Simulation summary

| Crystal | Case | Functional | Remark | Thermodynamic transition level ε(+2/+1) referenced to the valence band maximum of monoclinic HfO2 [eV] | Thermodynamic transition level ε(+1/0) referenced to the valence band maximum of monoclinic HfO2 [eV] | Thermodynamic transition level ε(0/-1) referenced to the valence band maximum of monoclinic HfO2 [eV] | Thermodynamic transition level ε(-1/-2) referenced to the valence band maximum of monoclinic HfO2 [eV] | Thermodynamic transition level ε(-2/-3) referenced to the valence band maximum of monoclinic HfO2 [eV] |
|---|---|---|---|---|---|---|---|---|
| O vacancy with 2 added H atoms near the monoclinic HfO2(001)/amorphous SiO2 interface | z = 5.9 Å into m-HfO2, with z = 0 at interface 1 | HSE06 hybrid DFT | one site in one model; a metastable level; its depth differs with its charge; this method missed its lab check | 5.14 | 3.09 | 5.41 | 5.14 | 5.60 |